First-principles data

Calculations on initially clean Si(111)-(2×2) adatom–rest-atom surface after adsorption of 10.4 I atoms per nm² (1.53 nm² slab cell) with r²SCAN+rVV10 (remark: a rebuilt layer, which a real surface needn't reach; from a provisional projection) yield a mean I-Si ICOHP (added I bonded to 1 Si) of -5.22 eV and a mean I-Si bond order ICOBI (added I bonded to 1 Si) of 0.94.